First-principles data

| Compound | Space group | Case | Functional | Remark | Result |
|---|---|---|---|---|---|
| tetragonal In$_{4}$PN$_{2}$Sb | P$\bar{4}$m2 | - | HSE06 hybrid DFT | - | theoretical band gap 0.00 eV |
| tetragonal Na$_{2}$HgTe$_{2}$ | I4/mmm | - | r²SCAN+D3(BJ) | doubtful | hole mass (harmonic mean over directions) 0.737 m_e |
| tetragonal SrCa$_{2}$Ag | P4mm | - | PET-OMat-S (machine-learned potential) | - | formation energy -0.14 eV/atom |
| rhombohedral Zn$_{4}$HgTe$_{5}$ | R3m | cell parameters taken from Cd$_{4}$HgTe$_{5}$ | PBEsol0+SOC | - | theoretical band gap 1.06 eV |
| rhombohedral AuZn$_{2}$Ga | R3m | - | PET-OMAD-S (machine-learned potential) | without LO-TO splitting | highest zone-center phonon 187 cm-1 |
| La8AgAuAl2 | I4/mmm | - | r2SCAN meta-GGA | - | lattice constant a 5.513 Å; lattice constant c 23.73 Å; density 6.771 g/cm³; mean distance to the nearest neighbour 3.250 Å; shortest distance from Ag to its first shell of neighbours 3.270 Å; longest distance from Ag to its first shell of neighbours 3.270 Å |
| tetragonal MgCdSe$_{2}$ | P$\bar{4}$m2 | +1.5% equibiaxial strain in (100) | DFT (PBEsol) | doubtful | mean electronic relative permittivity 6.037; long-wavelength refractive index (mean over directions) 2.457 |
| ScAgSn | F-43m | - | HSE06 hybrid DFT | - | theoretical band gap 0.00 eV |